crystal, space group, theory, remark, excess enthalpy over a mechanical mixture of Cm Ga3AlO6 and Cm In3AlO6 [meV/atom]
In2GaAlO6, Cm, DFT-PBE, doubtful: it includes the strain energy of another functional's geometry, 19.66